At the r2SCAN+rVV10 level, HCl-dosed β-Si3N4(0001) with 6.0 nm⁻² OH and 6.0 nm⁻² NH, at HCl coverage 4.0 nm⁻² (1.50 nm² cell) (remark: a rebuilt layer, which a real surface needn't reach; the starting surface has a lower form) shows a surface-modification-induced change in vacuum level relative to the electrostatic potential at the slab center of 0.17 eV.